Computed values

PBE predicts that sodium tetrafluoroaurate (I4/mcm, #140) (+2% biaxial strain in the (110) plane) has a calculated min. direct gap of 2.086 eV.